We ran r2SCAN+rVV10 on a neutral Mn vacancy in Ba3Mn2WO9 in P-3m1 (30-atom cell, from the pure elements) (remark: doubtful: it includes the strain energy of another functional's geometry) and found that its formation enthalpy is 4.98 eV.
We ran PBEsol on Ba3SiCl2(100) surface in Immm (9.4 Å film) and found that its E_surf is 0.53 J/m^2.